Simulation summary

We ran PBEsol on the (11-20) surface of beta-MoSi2 (P6222) (8.4 Å film) and found that its surface energy γ is 2.38 J m⁻². When the (010) surface of GaAl2P3 (Imm2) (5.8 Å film) is calculated with PET-OMAD-S (machine-learned potential), the surface energy γ is 1.09 J m⁻². When the (010) GeSiN2O surface (Cm) (film thickness 6.0 Å) is calculated with PBEsol, the surface energy γ is 1.94 J m⁻². We ran HSE06@PBE on the (010) surface of Al3PAs2 (Cc) (6.0 Å film) and found that its VBM depth below vacuum is 5.76 eV. We ran PET-OMAD-S (machine-learned potential) on a neutral copper vacancy (VCu) (site 1 of 2) in AlInCu2O4 (P2/m) (32-site supercell, all Δμ = 0 relative to the elemental phases) and found that its formation enthalpy is 0.76 eV. We ran HSE03 on a neutral silicon vacancy (VSi) (site 9 of 10) in GeCSi10 (P1) (36 atoms per supercell) and found that its calculated E_LUMO − E_HOMO is 0.118 eV. We ran SevenNet-0+D3(BJ) (machine-learned potential) on a neutral hafnium vacancy (VHf) in monoclinic hafnium oxide (P2_1/c) (O-rich limit, 24-atom supercell) and found that its formation enthalpy is 5.51 eV. When the (11-20) GaIn2PAs2 surface (P3m1) (film thickness 8.4 Å) is calculated with PBE, the average nearest-neighbor distance is 2.522 Å, the film thickness (nucleus to nucleus) is 7.204 Å and the minimum interatomic distance is 2.383 Å. We ran r2SCAN on the (010) IrWO4 surface (Cmmm) (film thickness 10.0 Å) (remark: doubtful: it includes the strain energy of another functional's geometry) and found that its surface energy γ is 1.10 J m⁻². We ran HSE06@PBE on the (100) ZnCd2S2Se surface (I-4m2) (film thickness 4.1 Å) and found that its VBM depth below vacuum is 6.29 eV. When a (001)-oriented film of zirconia (roughly 8 Å in thickness, outermost O sites occupied by Se) is calculated with HSE06, the calculated Eg (direct) is 1.814 eV. We ran PBE on a nitrogen-on-oxygen substitution (NO) (next to 1 Ta) in barium iron tantalate (P4/mmm) (x_N = 8.33%) (remark: doubtful: the average over energy may be far from the value at the Fermi level itself, and can even change the other way) and found that its density of states N(E) averaged over approximately EF ± 0.4 eV is 0.176 states/eV per atom and its spin polarisation near the Fermi level is -19.42 %.